With PBEsol, we obtain for a thin film exposing the (010) face of Ag2 Fe1 La5 (roughly 12 angstroms thick, using the ordered phase's crystallographic axes, outermost lanthanum atoms replaced by yttrium) a density of states within about 0.2 eV of the Fermi level of 1.074 states/eV per atom.
Calculations on a two-dimensional crystal of Cl4 Mo1 O1 Tl1 (C2) (1L) with LDA (remark: doubtful) yield a formation energy of -1.42 eV per atom.
With PBEsol+DMFT, we obtain for Cu1 F6 Na1 Sr1 (P312) a largest lasting moment of a d shell in the paramagnet of 1.794 μB and a largest instantaneous moment of a d shell of 1.842 μB.
Calculations on a Ga atom occupying a Mn lattice site (site 2 of 2) in α-MnMoO4 (C2/m) (1 out of 4) with r²SCAN+rVV10 (remark: not the ground state) yield a net spin moment of the cell of 16 μB and a largest spin moment on one atom of 4.209 μB.
With vdW-DF-C09, we obtain for C2 Hf1 N2 Ti3(110) surface (P4mm) (t_film = 10.9 Å) a density of states within about 0.2 eV of the Fermi level of 0.272 states/eV per atom.
With PBEsol, we obtain for a Sn atom occupying an Al lattice site in Al1 Cu2 Ga1 Te4 (I-4) (1 out of 4) a substitution energy of 1.25 eV.
Calculations on RuPt (P-6m2) with PBEsol yield a density of states within about 0.2 eV of the Fermi level of 1.349 states/eV per atom and a mean Fermi velocity of 3.672 10⁵ m/s.
Calculations on O substituting for F (site 2 of 6) in a sheet of ZnBi2F12 (8.33% O) with HISS yield an electron affinity of 7.19 eV.
With r2SCAN, we obtain for a neutral Mo vacancy (site 1 of 4) in V3Mo5N8 (P2/m) (32-atom cell) a mean outward shift of the defect site's first shell of neighbours of 0.058 Å and a largest shift of a host atom of 0.305 Å.
With MACE-MPA-0 (machine-learned potential), we obtain for a Sn atom occupying a Ga lattice site in Ga2 La2 Ni3 (P21/m) (1 out of 8) a substitution energy of 0.23 eV.
Calculations on MgLiCuSiSTe3 (P1) with PBE0 yield a computed band gap of 2.69 eV.
Calculations on Ru1 Sn2 Y1 (Cmcm) with MS0 (remark: doubtful: it includes the strain energy of another functional's geometry) yield a formation energy of -0.64 eV per atom.
Calculations on a neutral Sn vacancy in Zn2SnSiN4 (I-4) (40-atom cell) with mTASK yield a net spin moment of the cell of 4 μB and a largest spin moment on one atom of 0.636 μB.
Calculations on As1 Li6 Sb1 (P-6m2) with SevenNet-0 (machine-learned potential) yield a bulk modulus of 31 GPa.
With r²SCAN+SOC, we obtain for Hf1 N5 Nb4(100) surface (I4/m) (t_film = 10.5 Å) a work function of 3.16 eV.
Calculations on Al3 Ga5 P8 (Pm) with PBE0 yield a computed widest gap near the Fermi level of 2.921 eV and a computed gap between filled and empty levels of 2.921 eV.